Calculated properties

Crystal; Space group; System; Functional; Remark; Result
kotulskite (palladium monotelluride); P6₃/mmc, #194; +2.4% uniaxial strain along [1-100]; HSE12; without LO-TO splitting; highest zone-center phonon 185 cm-1
GeSi2; Imma; -2% biaxial strain in the (001) plane; GFN1-xTB (tight binding); -; volume 22 Å³/atom